Formula	Symmetry	System	Method	Result
SrPdAgAs2	P4/nmm, #129	(1 0 0) surface, film thickness 8.8 Å	vdW-DF	WF 3.87 eV
Ti5Pd3	P4/mmm	(110) surface, 4.1 Å film	r2SCAN meta-GGA	theoretical band-gap energy 0.00 eV